First-principles data

* monolayer MoS2, after adsorbing 11.5 F per nm², reaction F(g) → F(surface), 1.40 nm² cell: r2SCAN+rVV10 (remark: not checked against measurements; a rebuilt layer, which a real surface needn't reach; its electronic state is in doubt) coverage-averaged reaction energy, 0 → this coverage -2.89 eV
* bare W(110) surface, Cl atom (in Cl3MoO; bonded to Mo, and to 2 W of the surface) of the adsorbed product of the step MoOCl4 → MoOCl3* + Cl*, at a coverage of 0.88/nm²: r2SCAN on r2SCAN+rVV10 geometries (remark: not fully relaxed in its magnetic state; the product may have lower forms) ground-state Bader charge of Cl -0.62 e, Q_Bader of Cl (final state, incl. core-hole charge) -0.08 e, Bader electrons gained by the adsorbate upon core-hole creation (overestimates the charge transfer) 0.61
* pristine Ru(0001), reaction Ru(chd)(CO)3 → C9H7O3Ru* + H* (by C-H scission; Ru(chd)(CO)3 = tricarbonyl(1,3-cyclohexadiene)ruthenium) at a full inhibitor layer of butylphosphonic acid (bound by BuPO3H2 → PC4H10O3* + ½ H2; 5.7 per nm²), less one molecule per cell,, A = 1.57 nm² per cell: optB88-vdW//r2SCAN+rVV10 (remark: not checked against measurements; the reference layer relaxed to a lower form) reaction energy from the separated reactants to the adsorbed products 1.79 eV
* reduced-density amorphous InGaZnO₄ (ρ = 5.53 g cm⁻³), Zn atom (bonded to 4 O at 1.87 to 2.02 Å), sample 1, generated by quenching, no defect introduced: r2SCAN with semicore states (remark: such values missed their lab check; a learned potential made the glass) ⁶⁷Zn quadrupolar coupling constant C_Q -19.6 MHz
* unsupported (011) thin film of polar orthorhombic HfO₂ (space group Pmn21) with a thickness of 5 metal-atom layers, indexed on a 3.4 × 5.1 × 3.8 Å cell, 1×2 cell, with 1 × (O²⁻ added on the positive face and O²⁻ taken off on the negative face) per 87 Å² cell: r2SCAN+rVV10 (remark: not checked against measurements; it may have no barrier to the lower form; only metastable) mean cation–anion bond length in cation layer 1 (numbered from the positively polarized face) 2.130 angstrom, mean cation–anion bond length in cation layer 2 (numbered from the positively polarized face) 2.117 angstrom, mean cation–anion bond length in cation layer 3 (numbered from the positively polarized face) 2.127 angstrom, mean cation–anion bond length in cation layer 4 (numbered from the positively polarized face) 2.132 angstrom, mean cation–anion bond length in cation layer 5 (numbered from the positively polarized face) 2.101 angstrom
* gaseous SnH3Br⁺, doublet, cation of: bromotrihydridotin: ωB97X-D3(BJ) Sn–H distance (center to ligand) 1.678 angstrom, Sn-Br internuclear distance 2.703 angstrom, smallest ∠(Br–Sn–H) 92 °, largest Br–Sn–H bond angle 98 °, smallest hydrogen–tin–hydrogen angle 118 °, widest H–Sn–H angle 120 °
* deprotonation of [WO(OH)₃(H₂O)₂] to [WO(OH)₄(H₂O)]⁻ and H⁺ in aqueous solution: r2SCAN-D4/SMD//B3LYP-D4 with 12 explicit outer waters (remark: the same calculation in ωB97M-V/SMD missed its lab check; the method's mean absolute error on like measurements is 2.6 log units) acid dissociation constant (pKa) at 25 °C 4.7
* beta-Si3N4 in P63/m, interstitial C, charge -1, spin 1/2, about Cs symmetry, nucleus: Si with 4 N at 1.73 to 1.74 Å, 4.8 Å from the atom with the most spin, mean of 2 alike: PBEsol on HSE06 geometries (remark: the isotropic part lacks core polarization) ²⁹Si isotropic hyperfine coupling constant -3.57 MHz, axial component b of the ²⁹Si hyperfine tensor (A∥ = a + 2b) -0.29 MHz
* Si₄O₅N₂ in the amorphous state, reaction Si-O + H2O → Si-OH + H-O of one molecule with one Si-O bond, one 1.64 Å bond screened for a low transition-state energy, first shell of attacked Si: 3 O and 1 N, of leaving O: 2 Si at 94° from the bond, results at the TS geometry: r2SCAN+rVV10 (remark: a learned potential made the glass) imaginary wavenumber ν̃‡ with the spectator glass atoms fixed 993 cm-1, d(Si–O) between the attacked and leaving atoms 1.84 angstrom, Si(attacked)–O(molecule) distance 1.85 angstrom, internuclear distance r from the transferred H to the O of the attacking molecule 1.19 angstrom, distance of the transferred hydrogen atom from the leaving oxygen atom 1.24 angstrom
* gas-phase reaction TaO(OiPr)3 → TaO(OiPr)2 + OiPr: ωB97M-V//PBE0-D3(BJ) (remark: not checked against measurements) bond dissociation energy at 298 K (as an enthalpy) 488.7 kJ/mol, ΔrG (298 K, 1 bar) 424 kJ/mol, ΔrG (500 K, 1 bar) 379 kJ/mol, ΔrG (700 K, 1 bar) 333 kJ/mol
* InP (indium phosphide), complex formed by a vacant indium site and a vacant phosphorus site, charge -1, spin 1/2, about C3v symmetry, nucleus: In with 4 P at 2.55 to 2.58 Å, 4.06 Å from the atom with the most spin, mean of 3 alike: DD-PBE0 on HSE06 geometries (remark: this charge is never the stable one) Voronoi spin population of the atom 0.008 electrons
* Rh (rhodium) in #225, stretched along [111] with all other stress components relaxed to a constant 2 GPa hydrostatic tension, stress and strain in excess of their hydrostatic values: r2SCAN (remark: run without spin, though a magnetic state lies lower at the highest stress; past the first instability in r2SCAN) minimum eigenvalue of the acoustic tensor at 10% tensile strain 47.4 GPa, minimum eigenvalue of the acoustic tensor at 17.5% tensile strain 2.8 GPa
* a free-standing (001) film of 6 cation layers cut from β (C2/m) Ga2O3, indexed on a 12.2 × 3.0 × 5.8 Å cell, 2×1 cell, with 4 H2O taken up on each face per 37 Å² cell: r2SCAN on r2SCAN+rVV10 geometries (remark: not checked against measurements; some molecules are loosely bound and turn easily; sensitive to the arrangement of H) abs. face-to-face vacuum-level offset 0.00 eV
* electron-impact dissociative attachment of InClI₂ gas forming InI₂ and Cl⁻: r2SCAN-D4//ωB97X-D3(BJ) (remark: not checked against measurements) Eth (thermochemical, 0 K) -0.02 eV
* AlI₂⁺ formation from gas-phase AlFI₂ (e⁻ + AlFI₂ → AlI₂⁺ + F + 2e⁻): CCSD(T)//ωB97X-D3(BJ) (remark: not checked against measurements) Eth (thermochemical, 0 K) 13.66 eV
* HCl adsorbed on fluorinated monoclinic ZrO2(001), with 7.5 bridging F per nm², coverage 0.93 per nm², reacted: split into Cl (on Zr) and H (on O), 1 Cl-H bond opened: rev-vdW-DF2//r2SCAN+rVV10 (remark: not checked against measurements) reactive adsorption energy E_ads vs. gas-phase adsorbate (more negative = stronger binding) -1.08 eV
* GaAs(100)-(2×2), ending in As-S pairs, surface Ga atom (bonded to 3 As and S; 1.5 Å below the surface's top heavy atom; one of 8 alike): r2SCAN+rVV10 shortest Ga-As bond distance 2.41 angstrom, d_max(Ga–As) 2.52 angstrom, interatomic distance between bonded Ga and S atoms 2.44 angstrom
* corundum (alumina), complex formed by carbon incorporated on the oxygen sublattice and a vacant oxygen site, charge +1, spin 1/2, about C1 symmetry, nucleus: Al with 4 O at 1.77 to 2.03 Å and 1 C at 1.87 Å, 1.87 Å from the atom with the most spin: r2SCAN on HSE06 geometries e²qQ/h of ²⁷Al -16.4 MHz, Voronoi spin population of the atom 0.002 electrons
* titanium atom replacing aluminum at the Σ3 [11̄0](112) symmetric tilt grain boundary in NiAl of CsCl type, substitutional at the most open Al site, one solute per 0.80 nm²: r2SCAN (remark: not checked against measurements) segregation energy from substitutional solution in the NiAl bulk (negative when the solute is bound) 0.05 eV
* SiO₂ layer on Si₀.₇₅Ge₀.₂₅(001) strained to match silicon in-plane, Si dangling bond (backed by two Si and one Ge, a centre of the Pb family) near the interface, 0.9 Å into the Si0.75Ge0.25 from interface 1, total charge +1, reaction: Si-H + H in a bond of the channel → bare Si + H2: HSE06 (remark: one path at one site in one model; this method missed its lab check) activation energy for the reverse reaction, Ea,r 0.61 eV
* bare TiN(100), reaction Mo(C6H6)2 → C12H11Mo* + H* (by C-H scission, on the surface's metal atoms) at a full inhibitor layer of aniline (bound by aniline → C6H6N* + ½ H2; 4.5 per nm²), 1.78 nm² cell, gas at 10 Pa: transition-state theory on r2SCAN+rVV10 (remark: not checked against measurements; a spectator ligand has slipped on or left its metal; with estimated vibrations) Arrhenius activation energy at 250 °C, relative to the adsorbed state 4.04 eV, log10 of the frequency factor for reaction of the adsorbed molecule in s⁻¹ at 250 °C 12.7, common logarithm of the forward reaction rate coefficient (per second, from the adsorbed state) at 250 °C -26.2
* H₂(ads) on F-precovered Mo(321) with an F areal density of 10.8 × 10^14 cm⁻², in-plane cell area 1.11 nm²: optB88-vdW//rev-vdW-DF2 (remark: a rough estimate, and no saddle) energy for the molecule to squeeze through the adlayer, with the gas-phase molecule as zero 0.39 eV
* Al_Hf substitutional defect in the Mo(110)/m-HfO₂(010)/Mo(110) heterostructure, distance to the outermost electrode plane 10.4 Å, interface 1, in HfO₂ (monoclinic), coordination 7 O, sheet density 9.4×10¹³ cm⁻²: LAK (remark: one site in one model; not checked against measurements) defect formation energy with EF at the electrode's Fermi level, referenced to bulk fcc Al and hcp Hf 2.26 eV
* CH3 adsorbed on Al-terminated θ-CuAl2(001) precovered with 2.2 acac per nm², 1.83 nm² cell, acac: acetylacetonate: r2SCAN+rVV10//rev-vdW-DF2 (remark: the same calculation in rev-vdW-DF2 missed its lab check on clean surfaces; the surface itself rearranges; the layer rearranges into a higher form than its reference, and a lower one may exist; the layer has a lower arrangement that the search missed; the clean surface's cell may differ in width) adsorption energy penalty vs. the clean surface (positive = weaker binding) -0.04 eV
* PF₃ on Ni/Si-terminated NiSi(111): RPBE//rev-vdW-DF2 (remark: the same calculation in rev-vdW-DF2 missed its lab check) Ead (negative = bound) -0.30 eV, E_f [HF(g)/PH₃(g)/H₂(g) reference] -1.31 eV
* Si(100)-(2×1), with one OH and one H on each dimer, and every OH on the same side of the row, Hf atom (bonded to 4 F, and to 2 O of the surface) of intact adsorbed HfF4, coverage 0.85 per nm²: r2SCAN on r2SCAN+rVV10 geometries (remark: less sure, as electrons probably drifted into a level that the hole pulls down) Q_Bader of Hf (final state, incl. core-hole charge) 2.99 e, Bader electrons gained by the adsorbate upon core-hole creation (overestimates the charge transfer) 0.23
* quartz (silica) in #154, complex formed by phosphorus incorporated on the silicon sublattice and a vacant oxygen site, most stable geometry for each charge state: HSE06 (remark: depends on the cell's size; not checked against measurements) lowest principal value of the force dipole tensor at defect charge q = -1, Fermi level at the top of the valence band (positive when it dilates the crystal) -13.8 eV, P2 (principal elastic dipole components ordered P1 ≤ P2 ≤ P3, positive = expansive), q = -1, EF = E_VBM 0.4 eV, maximum eigenvalue of the elastic dipole tensor Pij for q = -1 and EF = E_VBM (positive = expansive) 4.0 eV
* F in place of one Si atom 2.7 Å below the Si-terminated hexagonal MoSi2(10-11) surface, F displaced from the lattice site after relaxation: rev-vdW-DF2 (remark: this method missed its lab check on pure metals) ΔE for host + HF(g) → host with F replacing one Si + ½ H₂(g) + Si(s) 2.73 eV, segregation energy relative to the equivalent site 4.5 Å below the surface (negative if this site is favored) -0.48 eV
* gas-phase dissociative ionization e⁻ + ZnEt2(AsH3) → ZnEt2⁺ + AsH3 + 2 e⁻: B2GP-PLYP-D3(BJ)//ωB97X-D3(BJ) (remark: not checked against measurements) Eth (thermochemical, 0 K) 8.22 eV
* Ta at the coincidence interface of Mo(110) with N-terminated wurtzite AlN(000-1), one solute atom per 0.84 nm², matched at 6:5 surface cells, rotated by 19.5°, AlN strained by 1.4% and -0.6%: PBEsol (remark: the same calculation in r2SCAN missed its lab check; an idealized interface, with no sites tried inside the AlN; includes a transfer of charge that parted faces wouldn't have) change in ideal work of separation per segregant atom, Rice-Wang thermodynamic model, segregant on the AlN fracture surface (negative if embrittling) -3.96 eV
* Ga vacancy with added 3 H near the interface of amorphous HfO₂ on amorphous InGa₃Zn₂O₈, depth in a-InGa₃Zn₂O₈ = 3.0 Å, relative to interface 1: r2SCAN (remark: one site in one model; the defect moves or rebonds away from this site; includes a wider rearrangement of the stack; an unsure charge correction; not checked against measurements) EB (positive = exothermic binding) from 3 atomic H, same charge +2 on both sides of the reaction 13.31 eV
* Al_Hf–V_O pair at the 180° (010) DW in polar o-phase Hf₀.₅Zr₀.₅O₂ (Pca2_1), with the tetragonal pattern reversed and the polar layers in register, which is locally Pbca, cations ordered in planes that alternate along c, charge +1, defect at (0, 0, 0) and (0.25, -0.25, 0.25) of the non-polar parent's cell, 3-fold O site, one defect per 53 Å² of wall: LDA on r2SCAN+rVV10 geometries (remark: not checked against measurements; uncorrected for its images' field, which can attract the wall) defect–wall interaction energy, with attraction counted as positive -0.002 eV, absolute value of the defect energy difference between the two domains 0.001 eV